formula & space group & theory & result & experiment \\
\hline
O$_7$Th$_2$Y$_2$ & R$\bar{3}$m, no. 166 & DFT-r2SCAN & net spin moment 0.00 Bohr magnetons per atom & - \\
CuO$_6$Pa$_2$ & Cmce, no. 64 & DFT-r2SCAN & formation energy from the elements -3.15 eV/atom & - \\
ferberite (FeO$_4$W) & P2/c, no. 13 & r2SCAN+U & ρ 7.45 g/cm3 & density 7.5 g/cm³ (ferberite, specific gravity) \\
Si3As2P & Amm2 & DFT-r2SCAN & calculated bandgap 1.55 eV & - \\
perovskite F$_3$MnTl & - & a test of r2SCAN+U's magnetic order (no splitting calculated) & average altermagnetic splitting ⟨ΔE⟩ from HSE06 0.000 eV & - \\
2H-S$_2$Ta & P6$_3$/mmc, no. 194 & r2SCAN+D4 & calculated bandgap 0.00 eV & - \\
La4Cu3MoO12 & Im-3m & DFT-r2SCAN & net spin moment 0.00 Bohr magnetons per atom & - \\
RbZnAs & P63/mmc & DFT-PBE & net spin moment 0.00 Bohr magnetons per atom & - \\